DFT results

Within DFT (r2SCAN), Y$_{3}$Au$_{3}$Sb$_{4}$ (I$\bar{4}$3d) (temperature: 600, carriers: holes, doping: 19) is found to have an AMSET-calculated p-type mobility at 600 K along the axis with the second-highest mobility of 22 cm² V⁻¹ s⁻¹, a POP share of the total hole scattering rate at 600 K (pure crystal) of 91 %, an intrinsic hole–polar-phonon scattering rate at 600 K of 43.3 per ps, a μ$_{p}$ from AMSET at 600 K and 10¹⁹ holes/cm³ of 19 cm² V⁻¹ s⁻¹, a p-type conductivity at p = 10¹⁹ cm⁻³ and 600 K (AMSET) of 31 S/cm and a peak thermoelectric power factor (PF) for holes along the most favorable axis calculated with AMSET at 600 K of 56.8 μW/(cm K²).

Within r2SCAN+U, Cd$_{2}$NiO$_{4}$ (P4$_{1}$22) (temperature: 600, carriers: holes, doping: 19) is found to have an AMSET-calculated p-type mobility at 600 K along the axis with the second-highest mobility of 1 cm² V⁻¹ s⁻¹, a POP share of the total hole scattering rate at 600 K (pure crystal) of 99 %, an intrinsic hole–polar-phonon scattering rate at 600 K of 338.9 per ps, a μ$_{p}$ from AMSET at 600 K and 10¹⁹ holes/cm³ of 1 cm² V⁻¹ s⁻¹, a p-type conductivity at p = 10¹⁹ cm⁻³ and 600 K (AMSET) of 1 S/cm and a peak thermoelectric power factor (PF) for holes along the most favorable axis calculated with AMSET at 600 K of 7.3 μW/(cm K²).